{"formula": "cobalt nickel germanide (CoNi5Ge2)", "sg": "Pbam", "case": "point defect Si_Ge, 1 out of 8", "xc": "HSE06 hybrid DFT", "density of states within about 0.4 eV of the Fermi level [states/eV per atom]": 0.253, "spin polarisation near the Fermi level [%]": 33.52, "net spin moment of the cell [μB]": 11.91, "largest spin moment on one atom [μB]": 1.568}
{"formula": "tungsten chromium nitride (W3Cr2N5)", "sg": "P-6m2", "case": "point defect Nb_W (site 2 of 2), 1 out of 12", "xc": "BEEF-vdW", "density of states within about 0.4 eV of the Fermi level [states/eV per atom]": 0.734}
{"formula": "Al3Ga2As2Sb3", "sg": "R3m", "case": "(11-20) face, 6.3 Å thick layer", "xc": "DFT (PBEsol)", "remark": "doubtful: the gap is so narrow that the bands may be crossed or inverted", "calculated band gap [eV]": 0.0}
{"formula": "Nb-Mo compound NbMo", "sg": "P4/nmm", "case": "(1 0 0) face, 6.8 Å thick layer", "xc": "WC", "density of states within about 0.2 eV of the Fermi level [states/eV per atom]": 1.132}
{"formula": "Zr5Fe4Co", "sg": "P4/mmm", "xc": "MACE-MPA-0 (machine-learned potential)", "shear modulus (Hill average) [GPa]": 50.09, "Young's modulus (Hill average) [GPa]": 133.1, "elastic constant C11 [GPa]": 232.0, "elastic constant C12 [GPa]": 81.08, "elastic constant C13 [GPa]": 79.10, "elastic constant C33 [GPa]": 219.6}
{"formula": "NiPt2Ti2ZrGe3", "sg": "Cm", "xc": "r2SCAN meta-GGA", "volume [Å³/atom]": 17}
{"formula": "zirconium aluminum arsenide (Zr6AlAs2)", "sg": "P-62m", "case": "(10-10) face, 12.7 Å thick layer", "xc": "HSE06 hybrid DFT", "calculated band gap [eV]": 0.0}
{"formula": "Ba-Sr-Au compound Ba2SrAu6", "sg": "P-31m", "case": "point defect Sr_Ba[0], simulation box of 27 atoms", "xc": "r2SCAN meta-GGA", "mean outward shift of the defect site's first shell of neighbours [Å]": -0.059, "largest shift of a host atom [Å]": 0.093}
{"formula": "GaIn2BSb4", "sg": "Pmm2", "case": "point defect Pb_In, 1 out of 8", "xc": "DFT (PBEsol)", "substitution energy [eV]": 0.9}
{"formula": "Ru4Ir5", "sg": "I4/mmm", "case": "(110) surface, 11.4 Å film", "xc": "r²SCAN+SOC", "density of states within about 0.2 eV of the Fermi level [states/eV per atom]": 1.136}
{"formula": "tantalum molybdenum nitride (TaMoN2)", "sg": "P-3m1", "case": "(10-10) face, 12.4 Å thick layer", "xc": "HSE06 hybrid DFT", "calculated band gap [eV]": 0.0}
{"formula": "cinnabar (HgS)", "sg": "P3221", "xc": "TASK", "calculated widest gap near the Fermi level [eV]": 2.216, "calculated gap between filled and empty levels [eV]": 2.216, "experiment": "band gap = 2.0 eV (α (cinnabar, hexagonal))"}